Simulation summary

| formula | symmetry | case | method | remark | result |
|---|---|---|---|---|---|
| Al(C2H5)2Cp adsorbed on Al-terminated Al3Ta(110) | - | - | rev-vdW-DF2 | some starts fell apart, so it may be short-lived | ΔZPE_ads -0.02 eV; q_Bader(ads) -0.45 e; adsorption-induced work function shift Δφ for a surface area of 1.86 nm² per adsorbate -0.11 eV; upper end of the adsorbate's harmonic vibrational spectrum 3124 1/cm |
| α-Al2O3 | R-3c | C on Al's site next to a vacancy of Al, charge +3, spin 5/2, about C1 symmetry, nucleus: C with 3 O at 1.28 to 1.29 Å, part of the defect, 6.48 Å from the atom with the most spin | r²SCAN on HSE06 geometries | - | Voronoi atomic spin population ρ -0.001 electrons |
| cyclo[CH2CHCHCHCHCH] adsorbed on Ru(0001) precovered with 9.8 O per nm² | - | 1.02 nm² cell | optB88-vdW//rev-vdW-DF2 | the same calculation in rev-vdW-DF2 missed its lab check on clean surfaces; an adsorbed state may be short-lived | ΔE_f [CH4(g)/H2(g) reference] 5.05 eV; change in adsorption energy relative to the clean surface (positive = weaker binding) 1.00 eV |
| amorphous SiO2 with 4.1 OH per nm² | - | reaction O-[C5H13O2Si]* + RuCp2 → O-Ru(C5H5)* + [C5H13O2Si]C5H5 (RuCp2 = bis(cyclopentadienyl)ruthenium) at a full inhibitor layer of trimethoxy(propyl)silane (bound by Si(nPr)(OMe)3 + H* → SiC5H13O2* + CH4O; 2.8 per nm²), less one molecule per cell,, 1.45 nm² cell | rev-vdW-DF2//r²SCAN+rVV10 | not checked against measurements; one patch of a glass that a learned potential made; the slab has a lower form | ΔE_rxn (separated reactants → adsorbed products) 3.01 eV |